1. orthorhombic La3SbO6 [Cmc21]: DFT-HSE06 calculated least direct gap 3.60 eV, calculated band gap with spin-orbit coupling 3.60 eV, density 6.09 g/cm³, energy above competing phases 80 meV/atom
2. hexagonal Hf5Ga3H [P63/mcm]: a learned potential, at 300 K with vibrations, on a structure that the potential relaxed and DFT didn't volume at 300 K with vibrations by a learned potential 17.58 Å³ per atom
3. cubic MgAuSb [F-43m]: DFT-r2SCAN resistivity at 300 K of a square wire 8 nm wide in r2SCAN 89.0 μΩ cm
4. orthorhombic YRe2AlC [Cmcm]: r2SCAN, for the best-conducting or the mean polarisation (remark: above a zero of ε1 at 1.54 eV that is too damped to count) energy of the lowest plasmon for the best-conducting or the mean polarisation 18.87 eV
5. triclinic BaPt2O4 [P-1]: DFT-r2SCAN volume 14.4 Å³/atom
6. orthorhombic Li2MgH4 [Cmmm]: DFT-r2SCAN density 0.99 g/cm³, energy above competing phases 38 meV/atom, cohesive energy 2.37 eV/atom
7. cerium brannerite (CeTi2O6): DFT-HSE06 calculated least direct gap 3.90 eV; vs experimental value: band gap 2.7 eV
8. monoclinic LiGeI3 [Cm]: DFT-r2SCAN volume 34.1 Å³/atom